Computed values

According to RPBE, NiAl (CsCl structure) Σ3 (112)[1-10] STGB containing Cl substituted for Ni (1.24 solute atoms per nm²) (remark: not checked against measurements) has a segregation energy from the same sort of site in bulk NiAl (negative if bound) (most stable site) of -0.53 eV.